Task: estimate the HSE result for Ti7Sn3O20 [Cmmm].
Answer: calculated bandgap energy 3.30 eV

Q: What does r²SCAN+U give for rhombohedral Ni2FeSbO6 [R3]?
A: The mean atomic volume is 10.6 Å3/atom.

Q: What does a fit to the RPA's screening (on r²SCAN's bands) give for langbeinite-type Rb2Ca2Be3F12?
A: The screening parameter μ is 1.40 Å⁻¹.

Q: What does r²SCAN+rVV10 give for orthorhombic Ag2SiTe2Se [Cmc2_1] (remark: without LO-TO splitting)?
A: The highest Γ-point phonon frequency is 383 cm⁻¹.

Task: estimate the r²SCAN result for hexagonal AuSb (20-21) [P6_3/mmc] (remark: perhaps lowered by a distortion).
Answer: surface energy per unit area 0.38 J m⁻²

In the lab, ZnS (F-43m) shows a band gap of 3.67 eV (cubic, 298 K).
Q: What does DD-RSH-CAM with spin-orbit coupling give for zinc-blende ZnS?
A: The calculated bandgap energy is 4.11 eV.

Experimentally, Be3N2 (P63/mmc) has a formation enthalpy of -571.1 kJ/mol (hexagonal, 298.15 K).
Q: What does r²SCANh give for hexagonal Be3N2 [P6_3/mmc]?
A: The enthalpy of formation is -1.20 eV per atom.

Task: estimate the Meep, on r²SCAN result for Mo3Fe3C [Fd-3m].
Answer: dense-line contrast of the mask 93.2 % and mask-induced best-focus difference between two pitches 9.5 nm

Task: estimate the r²SCAN with independent particles and HSE06's gap, where absorption reaches 1 per μm result for Ca3Ga2O6 [P21] (gap: HSE06, wavelength: 205, thickness: 500) (remark: by direct transitions alone, 0.25 eV above the indirect gap).
Answer: optical absorption edge taken at α = 1 μm⁻¹ 4.90 eV

Q: What does Eliashberg theory (on r²SCAN's linear response, with PBEsol's spin-orbit correction) give for WGe2 [I4/mmm]?
A: The Sommerfeld coefficient γ (r2SCAN, SOC-corrected where applicable) is 1.47 mJ/(mol K²), the anisotropic Migdal–Eliashberg critical temperature T_c (r²SCAN, SOC-corrected where applicable) is 0.0 K, the electron-phonon coupling constant λ is 0.20, the isotropic Eliashberg T_c is 0.0 K, the λ × mean-squared phonon energy from r2SCAN (SOC correction included, if any) is 74 meV² and the logarithmic average phonon frequency ω_log in r2SCAN, including any spin-orbit correction is 17.3 meV.

Task: estimate the r²SCAN result for rhombohedral Sr8Bi10O27 [R-3].
Answer: enthalpy of formation -1.80 eV per atom

Task: estimate the r²SCAN result for BaZnMoF7 [P21/c].
Answer: K_0 59 GPa

Task: estimate the r²SCAN result for tetragonal YCu2Ge2 [I4/mmm].
Answer: G 62 GPa and Young's modulus 156 GPa

Task: estimate the r²SCAN+U result for Ni2SiO4 [Fd-3m] (remark: without scattering by spins).
Answer: κ_ph,a (300 K, r2SCAN+U BTE) 28.45 W/m·K, lattice contribution to the thermal conductivity along b at 300 K (Peierls–Boltzmann equation, r2SCAN with a Hubbard U correction) 28.45 W/m·K, κ_L along c at 300 K (r2SCAN+U, phonon BTE) 28.45 W/m·K, r2SCAN+U Boltzmann-transport lattice thermal conductivity κ_l along the highest-κ direction at 300 K 28.45 W/m·K and κ_l,avg (300 K, isotopically pure, BTE, r²SCAN+U) 29.21 W/m·K

Task: estimate the an optimally tuned hybrid (PBE-based) result for rhombohedral ZnScGaO4 [R3m].
Answer: short-range HFX fraction α_SR (tuned) 26.8 % and spread of the Wannier function used for tuning 1.07 Å²

Q: What does r²SCAN+rVV10 give for monoclinic RbAgHfSe3 [P2_1/m]?
A: The K_0 is 34 GPa.